DFT results

Formula	Method	Remark	Ea relative to separately adsorbed reactants [eV]
reaction Ti(CH3CH(CH3)O)3(NH)* + H* → Ti(CH3CH(CH3)O)2(NH)* + CH3CH(CH3)OH* on N/Ti-terminated TiN(100)	RPBE//rev-vdW-DF2	the saddle is only one stage's, and another may be higher; DFT didn't follow the whole path	0.93
Zn(C2H5)2Cl* + RuCl3* → Ru(C2H5)Cl3* + Zn(C2H5)Cl* on Ru(0001)	r²SCAN+rVV10//rev-vdW-DF2	the same calculation in rev-vdW-DF2 missed its lab check; only an estimate, as no saddle converged; a reactant or product has no intact minimum	0.14